{"formula": "isolated Ni_ad on Cu(111) (biaxial tension, ε = 1.5%)", "xc": "transition-state theory on r2SCAN+rVV10", "remark": "not checked against measurements; only a scale, as the barrier is under 3 kT", "single-path hopping rate in the most favourable direction at 25 °C [s⁻¹]": 2.4e+11, "single-path hopping rate in the most favourable direction at 100 °C [s⁻¹]": 3.7e+11, "single-path hopping rate in the most favourable direction at 250 °C [s⁻¹]": 6.2e+11, "single-path hopping rate in the most favourable direction at 400 °C [s⁻¹]": 8.2e+11}